Simulation summary

crystal	symmetry	case	theory	remark	ΔE$_f$ [eV]
CaMg$_5$Y$_4$	No. 123	neutral Y-on-Mg antisite defect (site 2 of 3), 40-atom cell, μ$_i$ = μ$_i$(pure element)	MS-PBEl	doubtful: it includes the strain energy of another functional's geometry	0.98